DFT results

Task: estimate the r2SCAN meta-GGA result for Cs$_{2}$PoI$_{6}$ [I4/m, No. 87].
Answer: lowest q = 0 optical phonon frequency ν$_{opt}$ (minus sign if imaginary) 11.71 cm-1, average electronic part of the relative permittivity 4.472, mean long-wavelength refractive index 2.115 and birefringence Δn (n$_{e}$ − n$_{o}$) -0.007

Task: estimate the PET-MAD-S 1.6 (machine-learned potential) result for RbKAuAs [Ama2].
Answer: lowest q = 0 optical phonon frequency ν$_{opt}$ (minus sign if imaginary) 35.49 cm-1

Q: What does r2SCAN meta-GGA give for Pb$_{5}$SrTe$_{6}$ [C2/m, No. 12]?
A: The lowest q = 0 optical phonon frequency ν$_{opt}$ (minus sign if imaginary) is 25.27 cm-1, the average electronic part of the relative permittivity is 16.59 and the mean long-wavelength refractive index is 4.073.

Q: What does r²SCAN+D3(BJ)-ATM give for chalcopyrite MgSiAs$_{2}$?
A: The lowest q = 0 optical phonon frequency ν$_{opt}$ (minus sign if imaginary) is 84.43 cm-1, the average electronic part of the relative permittivity is 8.654 and the mean long-wavelength refractive index is 2.942.

Task: estimate the r2SCAN meta-GGA result for Bi$_{2}$Ru$_{3}$Ti$_{2}$ [R3m, No. 160].
Answer: lowest q = 0 optical phonon frequency ν$_{opt}$ (minus sign if imaginary) 87.88 cm-1

Q: What does EAM (force field) give for AlMo$_{2}$W [Ama2, No. 40]?
A: The lowest q = 0 optical phonon frequency ν$_{opt}$ (minus sign if imaginary) is 131.2 cm-1.

Q: What does r2SCAN meta-GGA give for tetragonal KN$_{3}$ [I4/mcm, No. 140]?
A: The lowest q = 0 optical phonon frequency ν$_{opt}$ (minus sign if imaginary) is 103.2 cm-1, the average electronic part of the relative permittivity is 2.480, the mean long-wavelength refractive index is 1.575 and the birefringence Δn (n$_{e}$ − n$_{o}$) is -0.222.
Measurements on KN3 (I4/mcm) find an electronic permittivity of 2.3 and a size of the birefringence of 0.14 (at 589 nm, approximate value).

Q: What does PET-OMat-S (machine-learned potential) give for ε-TaN [P-62m, No. 189] (+0.8% biaxial strain in the (0001) plane)?
A: The lowest q = 0 optical phonon frequency ν$_{opt}$ (minus sign if imaginary) is 153.6 cm-1.

Q: What does MACE-MPA-0 (machine-learned potential) give for Mg$_{7}$Se$_{6}$Te [R3m, No. 160]?
A: The lowest q = 0 optical phonon frequency ν$_{opt}$ (minus sign if imaginary) is 25.29 cm-1.

Q: What does DFT (PBEsol) give for WTa$_{2}$O$_{8}$ [Cm, No. 8]?
A: The lowest q = 0 optical phonon frequency ν$_{opt}$ (minus sign if imaginary) is -160.6 cm-1, the average electronic part of the relative permittivity is 5.738 and the mean long-wavelength refractive index is 2.396.

Q: What does MACE-MPA-0 (machine-learned potential) give for Cr$_{3}$Ta$_{4}$ [I4/mmm, No. 139] (on the lattice of Ta4Mo3)?
A: The lowest q = 0 optical phonon frequency ν$_{opt}$ (minus sign if imaginary) is 49.72 cm-1.

Q: What does PET-MAD-S 1.6+D3(BJ) (machine-learned potential) give for Cd$_{2}$SrF$_{6}$ [P-31m, No. 162]?
A: The lowest q = 0 optical phonon frequency ν$_{opt}$ (minus sign if imaginary) is 42.94 cm-1.

Q: What does DFT-LDA give for 2H-WTe$_{2}$ [P6$_{3}$/mmc, No. 194] (+1.6% uniaxial strain along [0001])?
A: The lowest q = 0 optical phonon frequency ν$_{opt}$ (minus sign if imaginary) is 22.97 cm-1.

Q: What does PET-MAD-S 1.6+D3(BJ) (machine-learned potential) give for LuNa$_{3}$I$_{6}$ [R3, No. 146]?
A: The lowest q = 0 optical phonon frequency ν$_{opt}$ (minus sign if imaginary) is 38.04 cm-1.

Task: estimate the BLYP result for Sc2CuIn [P4/mmm].
Answer: lowest q = 0 optical phonon frequency ν$_{opt}$ (minus sign if imaginary) 87.96 cm-1

Task: estimate the DFT (PBEsol) result for Ga$_{3}$InP$_{3}$Sb [P3m1, No. 156] (-1.6% biaxial strain in the (11-20) plane).
Answer: lowest q = 0 optical phonon frequency ν$_{opt}$ (minus sign if imaginary) 37.95 cm-1